Relaxed structures from a DFT study of the aqueous cleavage of the Si-O bond of Si(OH)2F-OH by F⁻ with NH4⁺; 3 further explicit waters, its parts already together

They can include metastable forms and fragments. Learned potentials proposed many of the starting structures.

The reactants' complex (2 F, 13 H, 1 N, 6 O and 1 Si atoms, singlet), relaxed in B3LYP-D4 in a continuum of water:
23
pbc="F F F"
O 2.082 -0.801 1.211
Si 1.445 -1.903 0.211
O 1.503 -1.456 -1.352
F 2.377 -3.21 0.346
O -0.023 -2.442 0.656
F 1.468 1.627 0.811
N -0.882 1.271 1.958
O 1.05 1.178 -1.677
O -1.606 0.621 -2.069
O -2.016 -0.691 0.246
H 1.876 0.177 1.075
H 1.393 -0.492 -1.568
H -0.802 -1.842 0.504
H 0.06 1.475 1.511
H -1.442 2.128 2.012
H -1.387 0.559 1.386
H -0.742 0.908 2.907
H 1.59 1.73 -2.261
H 1.238 1.475 -0.737
H -1.659 0.056 -2.854
H -0.652 0.868 -1.994
H -2.937 -0.983 0.323
H -1.933 -0.253 -0.646

The products' complex (2 F, 13 H, 1 N, 6 O and 1 Si atoms, singlet), relaxed in B3LYP-D4 in a continuum of water:
23
pbc="F F F"
O -2.306 -0.667 -1.048
Si -1.103 0.288 -1.563
O -0.017 0.713 -0.505
F -0.433 -0.438 -2.849
O -1.928 -1.728 1.35
F -1.816 1.563 -2.261
N 1.584 2.817 -0.445
O -0.653 0.63 2.112
O 1.875 -1.076 0.155
O 0.321 -3.232 0.792
H -2.205 -1.099 -0.145
H 0.916 1.971 -0.498
H -1.534 -0.931 1.777
H 1.828 3.011 0.533
H -1.156 -2.325 1.194
H 1.138 3.649 -0.847
H 2.445 2.618 -0.967
H -0.425 0.739 1.149
H -1.268 1.352 2.309
H 1.197 -0.401 -0.121
H 2.436 -1.203 -0.625
H 0.177 -3.754 -0.011
H 0.926 -2.496 0.515

An intermediate (2 F, 13 H, 1 N, 6 O and 1 Si atoms, singlet), relaxed in B3LYP-D4 in a continuum of water:
23
pbc="F F F"
O 1.276 1.698 -1.376
Si -0.362 1.655 -0.986
O -1.529 1.736 -2.179
F -0.393 3.366 -0.757
O -0.803 1.39 0.615
F -0.298 -0.049 -1.205
N 2.516 -0.501 -0.13
O -0.841 -2.834 1.764
O -2.104 -1.942 -0.507
O 0.685 -0.528 1.97
H 1.672 2.58 -1.326
H -1.841 2.636 -2.351
H 0.103 0.151 1.557
H 2.455 -1.339 -0.718
H 2.196 0.331 -0.675
H 3.486 -0.375 0.175
H -0.933 2.204 1.123
H -1.487 -2.931 2.48
H -1.371 -2.557 0.975
H -1.504 -1.213 -0.777
H -2.955 -1.513 -0.332
H 1.88 -0.605 0.705
H 0.152 -1.358 1.955

An intermediate (2 F, 13 H, 1 N, 6 O and 1 Si atoms, singlet), relaxed in B3LYP-D4 in a continuum of water:
23
pbc="F F F"
O 2.565 0.504 0.038
Si 1.309 -0.042 -0.901
O -0.258 0.37 -0.617
F 1.559 -1.251 -1.978
O 1.174 -1.42 0.375
F 1.567 1.12 -2.105
N -1.492 2.278 -2.025
O 0.807 -0.662 2.857
O -0.791 -3.127 -0.116
O -1.222 0.85 1.883
H 2.989 1.305 -0.305
H -0.68 1.108 -1.188
H 1.099 -1.132 1.34
H -1.447 2.122 -3.035
H 0.432 -2.075 0.211
H -1.096 3.206 -1.855
H -2.484 2.333 -1.781
H 0.045 -0.059 2.655
H 1.508 -0.087 3.2
H -0.924 -3.775 0.595
H -1.635 -2.651 -0.176
H -2.089 0.426 1.972
H -0.933 0.658 0.954
